{"formula": "native copper oxide modeled as Cu2O(100) with 5.6 bridging OH nm⁻²", "case": "reaction O-H* + HfCp2Cl2 → O-Hf(C5H5)2Cl* + HCl (HfCp2Cl2 = dichlorobis(cyclopentadienyl)hafnium), 1.43 nm² surface unit cell", "xc": "rev-vdW-DF2//r2SCAN+rVV10", "remark": "r2SCAN+rVV10 missed its lab check on barriers", "activation barrier from the adsorbed state [eV]": 0.62, "energy of the transition state with respect to the separated reactants [eV]": -0.32}
{"formula": "ZrO2:Gd,Ce (P21/c monoclinic), Gd on 12.5% and Ce on 6.25% of cation sites, compensating vacancies on 3.12% of O sites", "case": "fully relaxed, single Zr26Gd4Ce2O62 SQS", "xc": "r2SCAN+rVV10", "cell angle beta [°]": 98.4, "cell volume divided by the number of cation sites [Å^3]": 36.48}
{"formula": "Si nitride Si-N scission by HF (SiF3-NH2 cluster, aqueous phase)", "case": "microsolvated by 3 extra waters, 1 mol/L etchant, associative route", "xc": "ωB97M-V/C-PCM//B3LYP-D4", "remark": "this method missed its lab check; ωB97M-V's Si-N barriers are far below those from measured etch rates", "effective activation Gibbs energy at 25 °C (maximum rise above the lowest preceding minimum, reactants included) [kJ/mol]": 75.9, "log₁₀(k_TST/s⁻¹) per bond (25 °C, [etchant] = 1 M)": -0.5}
{"formula": "amorphous mixed oxide of indium, gallium and zinc in the atomic proportions 3:2:1", "case": "O atom (neighbours Ga at 1.83 Å (which has 2 O), Ga at 1.87 Å (4 O), Ga at 1.90 Å (5 O); 2.84 Å from the defect) at an O vacancy holding one H (charge 0; as H on metal; the missing O was bonded to 2 In and 1 Ga; nearest metals Ga at 1.9 Å, In at 2.0 Å, In at 2.3 Å, Ga at 3.3 Å and Zn at 3.4 Å)", "xc": "HSE06 on r2SCAN geometries", "remark": "a learned potential made the glass; it may ionize in a larger cell; this form is never the stable one in HSE06", "s-orbital spin population in the atom's PAW sphere [electrons]": 0.007, "p contribution to the atom's net spin in its projector augmented-wave (PAW) sphere [electrons]": 0.060}
{"formula": "clean monoclinic HfO2(-111)", "case": "ordered monolayer of the phosphonic acid C4H11O3P (R-PO(OH)2 → RPO3H* + H*, R = butyl, H* on a surface anion)", "xc": "rev-vdW-DF2", "remark": "this kind of calculation missed its lab check; at one density or more, a proton has passed between the heads, so the equation gives their average form; at one density or more, protons moved, so the layer isn't quite the equation's product", "packing density with the lower energy per molecule (2.29 vs. 4.58) [molecules/nm²]": 2.29}
{"formula": "adsorbate-free Ir(111)", "case": "I atom (in I2Ti; bonded to Ti, and to Ir of the surface; one of 2 alike) of reacted TiI4 (split into I2Ti (on Ir) and 2 × I (on Ir)), adsorbed at a surface density of 0.98 × 10¹⁴ per cm²", "xc": "r2SCAN ΔSCF on r2SCAN+rVV10 geometries", "remark": "its lab check passed, but had no case like this; other products may be lower", "iodine 3d5/2 electron binding energy below the Fermi level after calibration against a single experimental peak [eV]": 619.50}
{"formula": "am-InGaZnO4", "case": "O atom (neighbours Ga at 1.85 Å (which has 4 O), Zn at 2.05 Å (5 O), Zn at 2.12 Å (5 O), In at 2.19 Å (5 O); 3.77 Å from the defect) at interstitial H (charge -1; as H on metal; nearest metals Zn at 1.6 Å, In at 1.9 Å, Zn at 2.6 Å, Ga at 3.0 Å and In at 3.3 Å)", "xc": "HSE06 ΔSCF on r2SCAN geometries", "remark": "not checked against measurements; a learned potential made the glass; usually not the lowest form at this charge; without the cell's charged background, about 0.2 eV higher per unit of positive charge", "O 1s chemical shift in binding energy, referenced to the average of all O sites in the defect-free film [eV]": -0.05}
{"formula": "gas-phase dissociative electron attachment e⁻ + HfCp(NMe2)2 → HfCp(NMe2)⁻ + NMe2", "xc": "ωB97M-V//ωB97X-D3(BJ)", "remark": "not checked against measurements", "thermodynamic threshold energy at 0 K [eV]": 3.60}
{"formula": "unsupported 6-cation-layer ZrO2 (100) slab cleaved from the antipolar Pbca phase", "case": "indices referred to a 10.1 × 5.3 × 5.1 Å cell, 2 O adsorbed as peroxide per 27 Å² surface cell on each side", "xc": "LDA on r2SCAN+rVV10 geometries", "remark": "not checked against measurements", "surface formation energy (mean of both faces, relative to the crystal and free O2 at 0 K) [J/m²]": 1.68, "total energy referenced to the bulk monoclinic (P21/c) crystal and isolated O2 molecules at T = 0 K [meV per cation]": 494.5, "ΔE_bulk of the parent phase relative to the m-phase (P21/c) [meV per cation]": 26.4, "energy to add oxygen from O2 to the adsorbate-free film as peroxide, per added atom (negative if downhill) [eV]": -0.224, "absolute vacuum-level difference between the two surfaces [eV]": 0.00}
{"formula": "amorphous SiO2 with 4.1×10¹⁴ OH/cm²", "case": "reaction O-H* + Hf(OiPr)4 → O-Hf(OiPr)3* + iPrOH (Hf(OiPr)4 = tetraisopropoxohafnium) at a full inhibitor layer of bis(dimethylamino)dimethylsilane (bound by SiMe2(NMe2)2 + H* → SiC4H12N* + C2H7N; 2.1 per nm²), surface cell area 1.45 nm², p = 10 Pa", "xc": "transition-state theory on HSE06-D3(BJ)//r2SCAN+rVV10", "remark": "not checked against measurements; an unconfirmed saddle; one patch of a glass that a learned potential made; the slab has a lower form; with estimated vibrations", "Arrhenius E_a of the reaction from the adsorbed state at 250 °C [eV]": 0.93, "log k (base 10, k in s⁻¹) for the surface reaction from the adsorbed state at 250 °C": 4.2, "log10 k_r (reverse reaction, k_r in s⁻¹) at 250 °C": 6.4, "log10 of the fraction of impinging molecules that react at 250 °C": -8.6}
{"formula": "gas-phase reaction Ir(hfac)(CO)2 → Ir(CO)2 + hfac", "case": "hfac: hexafluoroacetylacetonato", "xc": "a collision-limit estimate on r2SCAN-D4//PBE0-D3(BJ)", "remark": "not checked against measurements; spin-orbit coupling is treated only roughly", "common logarithm of an upper bound on the high-pressure-limit rate constant in s⁻¹ at 200 °C": -30.4, "common logarithm of an upper bound on the high-pressure-limit rate constant in s⁻¹ at 300 °C": -21.4, "common logarithm of an upper bound on the high-pressure-limit rate constant in s⁻¹ at 400 °C": -15.2}
{"formula": "SnO2 (P42/mnm) with Ta on 2.08% of the Sn sites (5.7×10²⁰ cm⁻³)", "case": "periodic array of neutral dopants, at the undoped r2SCAN lattice, no spin-orbit coupling", "xc": "TASK on r2SCAN geometries", "remark": "the same calculation in HSE06 missed its lab check", "Moss–Burstein shift from rigid-band filling of the pure host to the same electron concentration [eV]": 0.956, "optical effective mass of the undoped host in the rigid-band approximation at the same electron concentration [m0]": 0.358, "unscreened plasma frequency ħω_p (rigid-band model of the undoped host, same electron density) [eV]": 1.49}